elpasolite Cs2LiLuCl6 / r²SCAN+rVV10 / ratio of bulk to shear moduli (K/G): 1.77 / longitudinal sound velocity v_L: 3.44 km/s / shear sound velocity: 1.95 km/s / mean acoustic wave velocity: 2.17 km/s / θ_D: 214 K / κ_min: 0.45 W/m-K
Ga1 H2 Rb1 (Pnma, no. 62) / r2SCAN / calculated minimum direct band gap: 1.86 eV